Relaxed structures from a DFT study of the reaction SiH2I2* → SiHI2* + H* on Si-terminated PtSi(011) (axes b < a < c) precovered with 3.8 CH2CHCH2 per nm²

They can include metastable forms and reference structures, such as a clean host or a free molecule. Learned potentials proposed many of the starting structures, and made any amorphous part.

A slab (C18H30Pt48Si48), relaxed in rev-vdW-DF2 with the first 48 atoms held:
144
Lattice="13.2958 0 0 -5.9615 11.8844 0 0 0 27.5" pbc="T T F"
Si 6.135 1.099 6
Si 12.101 1.52 6
Si 1.321 4.07 6
Si 7.286 4.491 6
Si -3.494 7.041 6
Si 2.472 7.462 6
Si 4.988 10.012 6
Si -2.342 10.433 6
Pt 3.877 0.831 6.859
Pt 8.06 2.352 6.859
Pt -0.938 3.802 6.859
Pt 3.245 5.323 6.859
Pt 7.544 6.773 6.859
Pt -1.569 8.294 6.859
Pt 2.729 9.744 6.859
Pt 6.912 11.265 6.859
Pt 10.164 0.376 7.21
Pt 1.167 1.826 7.21
Pt 5.35 3.347 7.21
Pt 9.648 4.797 7.21
Pt 0.535 6.318 7.21
Pt 4.834 7.768 7.21
Pt -4.279 9.289 7.21
Pt 0.019 10.739 7.21
Si 7.906 0.108 8.069
Si 10.422 2.658 8.069
Si 3.091 3.079 8.069
Si 5.607 5.629 8.069
Si -1.723 6.051 8.069
Si 0.793 8.601 8.069
Si 6.758 9.022 8.069
Si -4.021 11.572 8.069
Si 4.608 0.151 9.099
Si 7.124 2.701 9.099
Si -0.206 3.122 9.099
Si 2.31 5.672 9.099
Si 8.275 6.093 9.099
Si -2.505 8.643 9.099
Si 3.461 9.065 9.099
Si 5.977 11.615 9.099
Pt 0.567 0.984 9.958
Pt 4.866 2.433 9.958
Pt 9.049 3.955 9.958
Pt 0.051 5.405 9.958
Pt 4.234 6.926 9.958
Pt 8.533 8.376 9.958
Pt -0.58 9.897 9.958
Pt 3.719 11.347 9.958
Pt 6.938 0.471 10.261
Pt 11.173 1.959 10.25
Pt 2.128 3.437 10.253
Pt 6.365 4.934 10.261
Pt -2.685 6.421 10.272
Pt 1.548 7.897 10.269
Pt 5.792 9.38 10.276
Pt -3.258 10.866 10.253
Si 2.872 1.282 11.088
Si 8.935 1.641 11.11
Si -1.981 4.27 11.082
Si 4.11 4.628 11.094
Si 6.518 7.238 11.082
Si -0.69 7.587 11.103
Si 1.705 10.208 11.078
Si 7.797 10.551 11.077
Si -0.439 1.15 12.284
Si 5.557 1.611 12.284
Si 8.077 4.154 12.282
Si 0.689 4.591 12.297
Si 3.223 7.109 12.305
Si 9.202 7.57 12.295
Si -1.571 10.11 12.311
Si 4.37 10.498 12.284
Pt 10.527 0.929 13.003
Pt 1.534 2.359 12.987
Pt 5.725 3.925 13.009
Pt -3.914 9.881 13.045
Pt 0.42 11.31 13.045
Pt -1.258 3.338 13.124
Pt 10.031 5.378 13.09
Pt 0.873 6.895 13.07
Pt 5.208 8.296 13.09
Pt 3.596 0.414 13.204
Pt 7.851 1.878 13.221
Pt 2.981 4.817 13.216
Pt 7.268 6.34 13.151
Pt -1.797 7.828 13.206
Pt 2.422 9.291 13.152
Pt 6.673 10.747 13.16
Si 1.295 0.142 14.102
Si 3.851 2.701 14.087
Si 9.782 3.112 14.142
Si -1.019 5.658 14.131
Si 5.006 6.05 14.103
Si 7.488 8.632 14.123
Si 0.153 9.081 14.132
Si 2.68 11.589 14.114
C 3.204 4.697 15.535
H 2.165 4.894 15.815
C 4.167 5.836 15.808
H 12.066 0.513 15.915
C 3.689 3.297 15.885
H 4.291 11.086 15.858
C 3.21 11.293 15.942
C 0.968 0.318 15.978
H 0.022 4.403 16.002
C -0.816 5.118 15.963
H 3.63 6.775 16.025
C 7.829 8.421 16.003
C -0.053 9.411 16.002
H -1.741 4.529 16.114
H 8.074 7.366 16.206
H 8.74 9.016 16.195
H 0.729 10.145 16.246
H 2.735 10.367 16.304
C -0.329 0.936 16.376
H 1.816 0.873 16.411
H 2.921 2.716 16.417
H -2.21 9.201 16.406
H -4.927 11.166 16.358
H 4.628 3.276 16.458
H 0.209 8.454 16.48
C -1.374 9.909 16.465
H 9.408 1.499 16.592
H 4.876 5.629 16.625
H 6.38 9.938 16.691
C 8.896 0.561 16.843
C 6.681 8.893 16.829
C -1.592 11.146 16.926
C -0.698 6.159 17.016
H -0.785 11.883 16.978
H -1.542 6.855 17.102
C -0.459 1.953 17.233
H -2.576 11.457 17.274
H 11.858 2.357 17.494
H 0.409 2.414 17.714
C 5.994 8.141 17.695
H 1.19 5.606 17.82
C 8.065 0.539 17.891
C 0.333 6.283 17.86
H 6.258 7.096 17.876
H 1.569 11.515 18.181
H 5.155 8.548 18.261
H 7.9 1.427 18.502
H 0.353 7.061 18.626
